First-principles data

[DD-PBE0 on HSE06 geometries] HfO2 (Pca2_1, No. 29), nearest-neighbor V_O–Zr_Hf pair, charge -1, spin 1/2, on the O site with 4 Hf at a mean 2.18 Å, about C1 symmetry, nucleus: Zr with 6 O at 2.10 to 2.42 Å, part of the defect and with the most spin (remark: hardly checked against measurements for such a metal; the electron may be partly the host's own; the orbital term is left out, and may be large; the isotropic part lacks core polarization): b(⁹¹Zr) (axial hf coupling, A∥ = a + 2b) = 10.1 MHz
[r2SCAN meta-GGA] PtAl (P213), free-standing 4.88 nm thick (100) film, 40 atomic layers, both faces Al/Pt-terminated and cut 0.92 Å above the next Al/Pt layer: relaxed interlayer distance between layers 1 and 2 from the top = 0.731 Å, relaxed interlayer distance between layers 2 and 3 from the top = 1.616 Å, relaxed interlayer distance between layers 3 and 4 from the top = 0.858 Å
[r2SCAN meta-GGA] a-GaZnO (Ga:Zn = 5:1), Ga atom (neighbours O at 1.83, 1.85 and 1.86 Å; H at 1.56 Å; nearest metal Ga at 2.87 Å; 1.56 Å from the defect) at an O vacancy holding one H (charge +1; as H on metal; the missing O was bonded to 2 Ga and 1 Zn; nearest metals Ga at 1.6 Å, Zn at 2.3 Å, Ga at 2.8 Å, Ga at 2.8 Å and Ga at 3.2 Å) (remark: not checked against measurements; a learned potential made the glass; without the cell's charged background, about 0.2 eV higher per unit of positive charge; with the core hole its sign may differ): initial-state Ga 1s core-level shift (CLS) from the mean Ga binding energy in the defect-free film = -0.09 eV, initial-state Ga 1s core-level binding energy shift relative to the same atom in the defect-free structure = 0.28 eV
[DD-RSH-CAM] α-Al2O3 (R-3c, No. 167), C_Al (remark: this charge state isn't settled): d_min(C–O), q = -1 = 1.46 Å, off-center distance of the C dopant, charge state -1 = 1.44 Å
[RPBE ΔSCF on r²SCAN+rVV10 geometries] bare Al(111) surface, surface Al atom (bonded to 6 Al, and to W of the adsorbate; level with the adsorbate-free surface's top heavy atom) beside the adsorbed product of the step WCl4* → WCl3* + Cl* (earlier: WCl5 dissociates at its bond to Cl), at a coverage of 0.91/nm² (remark: its lab check passed, but had no case like this; the product may have lower forms): Al 2p3/2 BE (vs. E_F, one-point calibration to experiment) = 72.47 eV, aluminum 2p3/2 core-electron binding energy shift (ΔCEBE) from the same level in the substrate = -0.17 eV
[DFT (PBEsol)] O_i migration along the (111) twin boundary of MnP-structure NiSi (remark: not checked against measurements; some host atoms leave their sites in the lowest form): minimum migration barrier over directions, relative to the bulk value = 1.13 eV, migration barrier in the easiest direction minus the bulk's, plus the segregation energy = -0.54 eV
[PBEsol on HSE06 geometries] HfZrO4 (Pc), Y on Zr's site next to interstitial H, polar orthorhombic phase, Hf and Zr in alternate (001) planes, charge +1, spin 1/2, about C1 symmetry, nucleus: Zr with 7 O at 2.07 to 2.20 Å and 1 H at 2.43 Å, 3.2 Å from the atom with the most spin (remark: a lower, rearranged state exists; the isotropic part lacks core polarization): b(⁹¹Zr) (axial hf coupling, A∥ = a + 2b) = -0.27 MHz
[PBE0-D3(BJ)//ωB97X-D3(BJ)] gas-phase oxidative-addition pathway from RhCl(CO) + SiHCl3 to RhH(SiCl3)Cl(CO) (remark: the same calculation in ωB97M-V missed its lab check on transition metals' reaction enthalpies): ΔH_rxn at 298 K = -180.4 kJ/mol